Computed values

Pd3Au2B in Immm, 197Au Mössbauer spectrum / DFT (r2SCAN) / Au Mössbauer ΔE_Q: -0.16 mm/s / V_zz at the Au nucleus: -1.51 ×10²¹ V/m² / gold electric field gradient (EFG) asymmetry parameter: 0.26
Ti₂Au₂In intermetallic in P4/mbm, tetragonal, Au-197 Mossbauer data / DFT (r2SCAN) / Au Mössbauer ΔE_Q: -1.15 mm/s / V_zz at the Au nucleus: -10.8 ×10²¹ V/m² / gold electric field gradient (EFG) asymmetry parameter: 0.00
cesium mercury gold bromide CsHg₂AuBr₈ in P1̄, triclinic, Au-197 Mossbauer data / r2SCAN+rVV10 / Au Mössbauer ΔE_Q: -0.61 mm/s / V_zz at the Au nucleus: -5.74 ×10²¹ V/m² / gold electric field gradient (EFG) asymmetry parameter: 0.22
Fe₅IrPt₄ intermetallic in Pmmm, orthorhombic, Ir-193 Mossbauer data / DFT (r2SCAN) / Ir Mössbauer ΔE_Q: -1.15 mm/s / V_zz at the Ir nucleus: -6.92 ×10²¹ V/m² / iridium electric field gradient (EFG) asymmetry parameter: 0.68
YAu in Pnma, 197Au Mössbauer spectrum / DFT (r2SCAN) / Au Mössbauer ΔE_Q: 2.10 mm/s / V_zz at the Au nucleus: 17.9 ×10²¹ V/m² / gold electric field gradient (EFG) asymmetry parameter: 0.81
ScRuAuZn intermetallic in Pmmm, orthorhombic, Au-197 Mossbauer data / DFT (r2SCAN) / Au Mössbauer ΔE_Q: 2.92 mm/s / V_zz at the Au nucleus: 27.4 ×10²¹ V/m² / gold electric field gradient (EFG) asymmetry parameter: 0.16
Pd8AuSb2 in C2/m, 197Au Mössbauer spectrum / DFT (r2SCAN) / Au Mössbauer ΔE_Q: -0.75 mm/s / V_zz at the Au nucleus: -6.98 ×10²¹ V/m² / gold electric field gradient (EFG) asymmetry parameter: 0.21
Mg3Au2Zn in P4/mmm, 197Au Mössbauer spectrum / DFT (r2SCAN) / Au Mössbauer ΔE_Q: -0.31 mm/s / V_zz at the Au nucleus: -2.96 ×10²¹ V/m² / gold electric field gradient (EFG) asymmetry parameter: 0.00
ytterbium gold oxide Yb₃AuO₆ in P1̄, triclinic, Au-197 Mossbauer data / DFT (r2SCAN) / Au Mössbauer ΔE_Q: 1.40 mm/s / V_zz at the Au nucleus: 12.7 ×10²¹ V/m² / gold electric field gradient (EFG) asymmetry parameter: 0.51
MgIrIn₄ intermetallic in I4/mcm, tetragonal, Ir-193 Mossbauer data / DFT (r2SCAN) / Ir Mössbauer ΔE_Q: 1.33 mm/s / V_zz at the Ir nucleus: 8.63 ×10²¹ V/m² / iridium electric field gradient (EFG) asymmetry parameter: 0.00
La₂IrGa₃ intermetallic in Fmmm, orthorhombic, Ir-193 Mossbauer data / DFT (r2SCAN) / Ir Mössbauer ΔE_Q: 6.96 mm/s / V_zz at the Ir nucleus: 45.1 ×10²¹ V/m² / iridium electric field gradient (EFG) asymmetry parameter: 0.02
calcium magnesium iridium oxide Ca₂MgIrO₆ in P2₁/c, monoclinic, Ir-193 Mossbauer data / DFT (r2SCAN) / Ir Mössbauer ΔE_Q: -0.29 mm/s
Mg₃PtAu₂Ga₃ intermetallic in P6̄2m, hexagonal, Au-197 Mossbauer data / DFT (r2SCAN) / Au Mössbauer ΔE_Q: 2.69 mm/s / V_zz at the Au nucleus: 25.3 ×10²¹ V/m² / gold electric field gradient (EFG) asymmetry parameter: 0.00
Sc4AuGa3 in Pmm2, 197Au Mössbauer spectrum / DFT (r2SCAN) / Au Mössbauer ΔE_Q: 2.59 mm/s / V_zz at the Au nucleus: 24.0 ×10²¹ V/m² / gold electric field gradient (EFG) asymmetry parameter: 0.32
MgIrAl₅ intermetallic in P4/mmm, tetragonal, Ir-193 Mossbauer data / DFT (r2SCAN) / Ir Mössbauer ΔE_Q: 2.28 mm/s / V_zz at the Ir nucleus: 14.8 ×10²¹ V/m² / iridium electric field gradient (EFG) asymmetry parameter: 0.00
Sr₂RhIr₂ intermetallic in Immm, orthorhombic, Ir-193 Mossbauer data / DFT (r2SCAN) / Ir Mössbauer ΔE_Q: -2.34 mm/s / V_zz at the Ir nucleus: -15.2 ×10²¹ V/m² / iridium electric field gradient (EFG) asymmetry parameter: 0.13